[PBEsol] Ti₂WSi₂ [P4/mbm]: volume = 14.4 Å³ per atom
[rVV10] ThOHCl [R-3m]: volume = 17.0 Å³ per atom